Calculated properties

[DFT-PBEsol] monoclinic Eu4Pt intermetallic in P2/m, no. 10: theoretical density = 7.516 g/cm3, nearest-neighbor distance averaged over all atoms = 2.835 angstrom, a = 6.466 angstrom, lattice parameter b = 4.097 angstrom, length of lattice vector c = 6.700 angstrom, ∠(a, c) of the conventional cell = 92.06 deg
[DFT-HSE06] monoclinic CdZn2S3 (cadmium zinc sulfide) in Cc, no. 9: theoretical density = 4.339 g/cm3, nearest-neighbor distance averaged over all atoms = 2.378 angstrom, a = 6.821 angstrom, lattice parameter b = 11.85 angstrom, length of lattice vector c = 6.802 angstrom, ∠(a, c) of the conventional cell = 109.2 deg
[r2SCAN+D3(BJ)] monoclinic Nb3SeS8 in C2/m, no. 12: theoretical density = 4.261 g/cm3, nearest-neighbor distance averaged over all atoms = 2.440 angstrom, a = 11.48 angstrom, lattice parameter b = 7.027 angstrom, length of lattice vector c = 5.934 angstrom, ∠(a, c) of the conventional cell = 90.14 deg
[DFT-r2SCAN] tetragonal Nb2WZn intermetallic in P4/mmm, no. 123: theoretical density = 10.96 g/cm3, nearest-neighbor distance averaged over all atoms = 2.779 angstrom, a = 3.284 angstrom, length of lattice vector c = 6.110 angstrom, ⟨d_NN⟩ (W site, 14-fold coordination) = 2.962 angstrom
[r2SCAN+rVV10] monoclinic SrBrI in C2/m, no. 12: theoretical density = 3.949 g/cm3, nearest-neighbor distance averaged over all atoms = 3.125 angstrom, a = 15.13 angstrom, lattice parameter b = 4.662 angstrom, length of lattice vector c = 8.016 angstrom, ∠(a, c) of the conventional cell = 118.8 deg
[DFT-r2SCAN] Ir4Tl4AlB in C2/m: theoretical density = 15.13 g/cm3, nearest-neighbor distance averaged over all atoms = 2.421 angstrom, a = 6.689 angstrom, lattice parameter b = 8.675 angstrom, length of lattice vector c = 6.755 angstrom, ∠(a, c) of the conventional cell = 114.6 deg
[DFT-r2SCAN] trigonal cadmium(II) oxide in P3m1, no. 156: theoretical density = 6.542 g/cm3, nearest-neighbor distance averaged over all atoms = 2.193 angstrom, a = 3.618 angstrom, length of lattice vector c = 17.25 angstrom, ⟨d_NN⟩ (Cd site, 4-fold coordination) = 2.197 angstrom [measured: CdO (rock salt, Fm-3m): density 8.2386 g/cm³ (300 K, X-ray density)]
[DFT-r2SCAN] Ru2Ni2Co in Immm: theoretical density = 10.64 g/cm3, nearest-neighbor distance averaged over all atoms = 2.547 angstrom, a = 2.584 angstrom, lattice parameter b = 3.572 angstrom, length of lattice vector c = 12.80 angstrom, ⟨d_NN⟩ (Ni site, 12-fold coordination) = 2.555 angstrom
[DFT-r2SCAN] cubic Ba2LuPO6 in Fm-3m, no. 225, -0.8% biaxial strain parallel to (001): theoretical density = 7.664 g/cm3, nearest-neighbor distance averaged over all atoms = 2.006 angstrom, shortest Ba nearest-neighbour distance = 2.802 angstrom, distance from Ba to its farthest first-shell neighbor = 2.822 angstrom, strain perpendicular to the (001) plane = 0.633 %
[DFT-r2SCAN] PtCu2In in I-4m2: theoretical density = 12.39 g/cm3, nearest-neighbor distance averaged over all atoms = 2.722 angstrom, a = 3.850 angstrom, length of lattice vector c = 7.901 angstrom, ⟨d_NN⟩ (Cu site, 12-fold coordination) = 2.746 angstrom
[DFT-r2SCAN] Ta2Mo3 in I4/mmm: theoretical density = 13.13 g/cm3, nearest-neighbor distance averaged over all atoms = 2.745 angstrom, a = 3.197 angstrom, length of lattice vector c = 16.08 angstrom, ⟨d_NN⟩ (Ta site, 8-fold coordination) = 2.791 angstrom
[DFT-r2SCAN] tetragonal V2CO in I4_1/amd, no. 141: theoretical density = 5.897 g/cm3, nearest-neighbor distance averaged over all atoms = 1.980 angstrom, a = 4.119 angstrom, length of lattice vector c = 8.623 angstrom, ⟨d_NN⟩ (V site, 6-fold coordination) = 2.098 angstrom